Calculated properties

Compound, Space group, System, Functional, Remark, Result
CH on the (211) surface of iridium precovered with 3.7 oxygen atoms per nm², -, cell cross-section 1.09 nm^2, rev-vdW-DF2, this method missed its lab check on clean surfaces, formation energy relative to CH4(g) and H2(g) 0.75 eV; ΔΔE_ads vs. clean surface (positive = weaker binding) 0.30 eV
O dangling bond (backed by one Ge) with F in place of the O near the interface of GeO2 on Ge(001) (model 2), -, 4.3 Å into the a-GeO2 from interface 2, HSE06, one site in one model; not checked against measurements, "ΔE_pass vs. F2 and O2 molecules, Fermi level at the Ge midgap (exothermic < 0) -2.23 eV"
ZnTe, F-43m, "Bi on Zn's site, in its lowest form at each charge", DD-r2SCAN, not checked against measurements, "relaxation volume in charge state 0 28.1 Å3; strain derivative of the formation energy in charge state 0 under tensile biaxial strain in the (001) plane -81 meV/%; dE_f/dε for uniaxial stress ∥ [110] (ε > 0 in tension, q = 0, min. over orientations) -51 meV/%; strain sensitivity of the defect formation energy under [110] uniaxial tensile stress, signed maximum over orientations (q = 0) -30 meV/%"
amorphous In-Zn-O with In:Zn = 1:5, -, "Zn atom (bonded to 4 O; 3.32 Å from the defect) at an O vacancy holding one H (charge -1; as H on metal; the missing O was bonded to 2 In and 2 Zn; nearest metals Zn at 1.8 Å, Zn at 2.0 Å, In at 2.3 Å, In at 2.7 Å and Zn at 3.4 Å)", HSE06 on r2SCAN geometries, "such values missed their lab check; a learned potential made the glass; it may ionize in a larger cell; metals trap two of the electrons, and in HSE06 such forms are almost never as stable as charge +1", QCC C_Q for Zn-67 31.0 MHz